DFT results

Compound	Symmetry	Case	Functional	Remark	Result	experimental value
Ba3ZrTi2O9	Amm2	external pressure of 12 GPa	r2SCAN	doubtful	hole mass (harmonic mean over directions) 1.362 m_e	-
SnZrO3	P4mm	+1% strain along [110], no Poisson relaxation	rSCAN	-	hole mass (harmonic mean over directions) 0.554 m_e	-
zirconium molybdate (ZrMo2O8)	P-3m1	-	SCAN+rVV10	-	hole mass (harmonic mean over directions) 3.009 m_e	-
ordered Mg0.5Cd0.25Zn0.25S	P3m1	-	LAK	-	hole mass (harmonic mean over directions) 0.741 m_e	-
potassium hexafluorobromate (KBrF6)	R-3m	-	r2SCAN	-	hole mass (harmonic mean over directions) 2.825 m_e	-
chloranil (C6Cl4O2)	-	biaxially strained by +0.75% in the (001) plane	r2SCAN+rVV10	doubtful	hole mass (harmonic mean over directions) 2.577 m_e	-
NaLiMgZrSe4	P2/m	-	r2SCAN	-	hole mass (harmonic mean over directions) 0.498 m_e	-
SrCaFeN2	C2/m	uniaxial strain ε = -2.25% along [100]	r2SCAN	-	hole mass (harmonic mean over directions) 2.074 m_e; largest spin moment on one atom 2.823 μB; energy relative to the unstrained cell 1.142 meV/atom; uniaxial stress, positive in tension -0.744 GPa	-
C6H12N2S4	P-1	external pressure of 1 GPa	mTASK	doubtful	hole mass (harmonic mean over directions) 2.232 m_e	-
Al6Te2Se3S	P3m1	biaxially strained by -1% in the (0001) plane	r2SCAN+D3(BJ)	-	hole mass (harmonic mean over directions) 0.327 m_e; energy relative to the unstrained cell 1.960 meV/atom; mean in-plane stress, positive in tension -1.194 GPa	-
ordered Sr2AsCl0.5Br0.5	Imma	-	OFR2	-	hole mass (harmonic mean over directions) 0.395 m_e	-
B4 zinc oxide	-	shear strain of +0.75% between the [11-20] and [1-100] directions	PBEsol	-	hole mass (harmonic mean over directions) 0.420 m_e; energy relative to the unstrained cell 0.079 meV/atom; shear stress 0.286 GPa	unstrained ZnO (wurtzite, P63mc): hole mass 0.59 m_e (single value)
Na2ThP2	P-3m1	-	r2SCAN+SOC	doubtful	hole mass (harmonic mean over directions) 0.630 m_e	-
BaAs2O4	R-3m	-	r2SCAN+D4	-	hole mass (harmonic mean over directions) 0.935 m_e	-
hafnium oxide (HfO2)	Pbca	-	LDA	-	hole mass (harmonic mean over directions) 1.681 m_e	-
CaNbVO6	Cm	shear strain of +4.5% between the [010] and [100] directions	WC	doubtful	hole mass (harmonic mean over directions) 3.447 m_e	-
Si3P4	P-43m	keeping the Si3As4 lattice	PBEsol	doubtful	hole mass (harmonic mean over directions) 0.406 m_e	-
ordered Mg0.25Zn0.5Hg0.25Se	I-4	-	PBEsol	-	hole mass (harmonic mean over directions) 0.207 m_e	-
C2H8N6NiS2	P21/c	external pressure of 4 GPa	LDA	doubtful	hole mass (harmonic mean over directions) 3.949 m_e	-
Sr3Sb2O4Te2	R-3m	-	r2SCAN+D3(BJ)	-	hole mass (harmonic mean over directions) 0.277 m_e	-
Rb4HgP2	R-3m	-	r2SCAN	-	hole mass (harmonic mean over directions) 2.051 m_e	-
Cd3Mg2Se4Te	Imm2	-	PBEsol	-	hole mass (harmonic mean over directions) 0.466 m_e; shear modulus (Hill average) 14.86 GPa; Young's modulus (Hill average) 40.34 GPa; Poisson's ratio (Hill average) 0.357; longitudinal speed of sound in a polycrystal 3.713 km/s	-
Y3GaO6	Cmc21	-	LMBJ	doubtful	hole mass (harmonic mean over directions) 2.333 m_e	-
ordered Sn2Ge2H3Cl5	P-1	-	HSE06+D3	doubtful	hole mass (harmonic mean over directions) 3.575 m_e	-